Simulation summary

At the PBE+D3(BJ) level, Bi substituting for Sn in TiSnSe4 [P3m1] (1 in 4) shows a cell length a of 3.707 Å, a lattice parameter c of 11.99 Å, a mean distance between the dopant and its 6 nearest neighbours of 2.806 Å and a volumetric strain based on volume per atom of 1.085 %.